perovskite (CaTiO$_{3}$)_8 cell with Bi occupying 2 of the Ca positions and 1 more left vacant, stress-free Pm cell, most stable ordering found, pseudocubic frame with a ≤ b ≤ c, single-domain state at 0 K, strain held fixed by r2SCAN+rVV10 with PBEsol's Born charges and ε∞ (remark: this method missed its lab check; the perovskite cell's tilts and polarity may come from its cation order; the cell is polar, so this may be a frozen ferroelectric's response; r2SCAN+rVV10 overestimates undoped CaTiO3's permittivity) -> large-signal permittivity along b over ±1 MV/cm 143, ΔP$_{b}$ at 1 MV/cm (stiffer polarity) 11.65 μC cm⁻², energy storage density at 1 MV/cm along b, in the stiffer direction 5.12 J/cm³, electric-field-induced polarisation under 1 MV/cm in the more polarisable sense of the b axis 13.52 μC cm⁻², energy-storage density W at E = 1 MV/cm (E ∥ b, softer polarity) 5.79 J/cm³
anatase TiO$_{2}$ supercell of 16 formula units with 1 Mg and 1 W substituting for Ti, best (lowest-energy) configuration found, stress-free, Pmm2, ideal anatase a- and b-axes with a ≤ b, single domain at 0 K, constant-strain (clamped) by DFT-PBEsol (remark: the same calculation in r2SCAN+rVV10 missed its lab check) -> dielectric constant along a between fields of ±1 MV/cm 70.8, dielectric polarisation induced along a by a 1 MV cm⁻¹ field 6.18 μC cm⁻², dielectric energy density under a field of 1 MV/cm applied along a 2.96 J/cm³
rutile-type TiO$_{2}$ with 1 Ce substituted for Ti per 16 formula units, stress-free, space group Cm, the ideal rutile cell's axes a ≤ b, single domain at 0 K and fixed strain by DFT-PBEsol (remark: the same calculation in r2SCAN+rVV10 missed its lab check; the rutile cell can't hold a distortion that may lower it; functionals disagree on how polar it is; the cell is polar, so this may be a frozen ferroelectric's response; its symmetry isn't settled; undoped rutile TiO2 comes out much too soft) -> large-signal permittivity along b over ±1 MV/cm 363, ΔP$_{b}$ at 1 MV/cm (stiffer polarity) 31.83 μC cm⁻², energy storage density at 1 MV/cm along b, in the stiffer direction 8.59 J/cm³, electric-field-induced polarisation under 1 MV/cm in the more polarisable sense of the b axis 32.27 μC cm⁻², energy-storage density W at E = 1 MV/cm (E ∥ b, softer polarity) 8.76 J/cm³
SrTiO$_{3}$ perovskite with 2 Er on Ti sites and 1 oxygen vacancy per 8 f.u., minimum-energy configuration among those sampled, fully optimized, P1 symmetry, a ≤ b ≤ c in pseudocubic notation, monodomain, clamped-cell response at 0 K by DFT-PBEsol (remark: the same calculation in r2SCAN+rVV10 missed its lab check; the cell is polar, so this may be a frozen ferroelectric's response; omits the quantum motion that keeps real SrTiO3 non-polar) -> dielectric constant along a between fields of ±1 MV/cm 39.2, P(1 MV/cm) − P(0) along a in the stiffer sense 3.02 μC cm⁻², energy storage density at 1 MV/cm along the a axis, in the stiffer sense 1.48 J/cm³, ΔP$_{a}$ at E = 1 MV/cm (softer polarity) 3.75 μC cm⁻², stored energy density at 1 MV/cm along a (softer field polarity) 1.97 J/cm³
Ruddlesden–Popper (RP) compound Ba$_{4}$Zr$_{3}$O$_{10}$, (001) film at -2% biaxial strain, space group Cmce, the ideal Ruddlesden-Popper cell's axes a ≤ b, single domain at 0 K and fixed strain by r2SCAN+rVV10 with PBEsol's Born charges and ε∞ (remark: not checked against measurements; the Ruddlesden-Popper cell can't hold tilts that may lower it) -> relative permittivity normal to the film between −1 and +1 MV/cm 30.5, out-of-plane polarization change ΔP$_{⊥}$ under an applied field of 1 MV/cm 2.61 μC cm⁻², volumetric energy storage density (ESD) at 1 MV/cm applied across the film thickness 1.30 J/cm³
anatase TiO$_{2}$ supercell of 16 formula units with 1 Zn and 1 W substituting for Ti, best (lowest-energy) configuration found, stress-free, Pmm2, ideal anatase a- and b-axes with a ≤ b, single domain at 0 K, constant-strain (clamped) by DFT (LDA) (remark: the same calculation in r2SCAN+rVV10 missed its lab check) -> dielectric constant along a between fields of ±1 MV/cm 57.5, dielectric polarisation induced along a by a 1 MV cm⁻¹ field 5.01 μC cm⁻², dielectric energy density under a field of 1 MV/cm applied along a 2.46 J/cm³
anatase TiO$_{2}$ supercell of 16 formula units with 1 La and 1 Sb substituting for Ti, most stable configuration found, cell and ions fully relaxed, P1 symmetry, ideal anatase axes (a ≤ b), single-domain response at fixed strain, T = 0 K by DFT-PBEsol (remark: the same calculation in r2SCAN+rVV10 missed its lab check; functionals give different space groups; seems to include a switch that may be irreversible; the cell is polar, so this may be a frozen ferroelectric's response) -> large-signal permittivity along b over ±1 MV/cm 81.3, ΔP$_{b}$ at 1 MV/cm (stiffer polarity) 5.16 μC cm⁻², energy storage density at 1 MV/cm along b, in the stiffer direction 2.55 J/cm³, electric-field-induced polarisation under 1 MV/cm in the more polarisable sense of the b axis 9.06 μC cm⁻², energy-storage density W at E = 1 MV/cm (E ∥ b, softer polarity) 2.95 J/cm³
BaTiO$_{3}$ (perovskite, 8 f.u. cell, 1 Si in place of Ti), stress-free, space group Cm, pseudocubic axes a ≤ b ≤ c, single domain at 0 K and fixed strain by r2SCAN+rVV10 with PBEsol's Born charges and ε∞ (remark: this method missed its lab check; functionals give different forms of the perovskite cell; functionals disagree on how polar it is; the cell is polar, so this may be a frozen ferroelectric's response) -> dielectric constant along c between fields of ±1 MV/cm 25.3, induced polarization at 1 MV/cm in the stiffer direction along the c axis 2.05 μC cm⁻², stored energy per unit volume at 1 MV/cm applied along c in the stiffer sense 1.01 J/cm³, field-induced polarization at 1 MV/cm along c (softer field polarity) 2.25 μC cm⁻², energy stored per unit volume at 1 MV/cm with the field along c in the more easily polarised sense 1.15 J/cm³
perovskite LaLuO3, (110) film at 0% biaxial strain, space group P-1, pseudocubic axes a ≤ b, single domain at 0 K and fixed strain by DFT (LDA) (remark: not checked against measurements) -> relative permittivity normal to the film between −1 and +1 MV/cm 31.6, out-of-plane polarization change ΔP$_{⊥}$ under an applied field of 1 MV/cm 2.71 μC cm⁻², volumetric energy storage density (ESD) at 1 MV/cm applied across the film thickness 1.36 J/cm³
KTaO$_{3}$ (perovskite, 8 f.u. cell, 6 Nb in place of Ta), single SQS supercell, relaxed to zero stress, Cm symmetry, pseudocubic lattice with a ≤ b ≤ c, monodomain at 0 K, strain clamped by DFT-PBEsol (remark: the same calculation in r2SCAN+rVV10 missed its lab check; seems to include a switch that may be irreversible; the cell is polar, so this may be a frozen ferroelectric's response; one mode may be slightly unstable; the soft mode is very sensitive to the pseudopotentials) -> large-signal permittivity along b over ±1 MV/cm 261, ΔP$_{b}$ at 1 MV/cm (stiffer polarity) 4.91 μC cm⁻², energy storage density at 1 MV/cm along b, in the stiffer direction 2.26 J/cm³, electric-field-induced polarisation under 1 MV/cm in the more polarisable sense of the b axis 41.09 μC cm⁻², energy-storage density W at E = 1 MV/cm (E ∥ b, softer polarity) 2.47 J/cm³
anatase TiO$_{2}$ supercell of 16 formula units with 1 Dy and 1 Ta substituting for Ti, most stable configuration found, cell and ions fully relaxed, P1 symmetry, ideal anatase axes (a ≤ b), single-domain response at fixed strain, T = 0 K by DFT-PBEsol (remark: the same calculation in r2SCAN+rVV10 missed its lab check; seems to include a switch that may be irreversible; the cell is polar, so this may be a frozen ferroelectric's response) -> large-signal permittivity along b over ±1 MV/cm 85.3, ΔP$_{b}$ at 1 MV/cm (stiffer polarity) 5.22 μC cm⁻², energy storage density at 1 MV/cm along b, in the stiffer direction 2.57 J/cm³, electric-field-induced polarisation under 1 MV/cm in the more polarisable sense of the b axis 9.71 μC cm⁻², energy-storage density W at E = 1 MV/cm (E ∥ b, softer polarity) 2.87 J/cm³
perovskite BaZrO3 with 1 In for Zr and 1 Ta for Zr in 8 formula units, lowest arrangement found, stress-free, space group P-1, pseudocubic axes a ≤ b ≤ c, single domain at 0 K and fixed strain by DFT-PBEsol (remark: not checked against measurements; its symmetry isn't settled) -> dielectric constant along a between fields of ±1 MV/cm 61.2, dielectric polarisation induced along a by a 1 MV cm⁻¹ field 5.33 μC cm⁻², dielectric energy density under a field of 1 MV/cm applied along a 2.64 J/cm³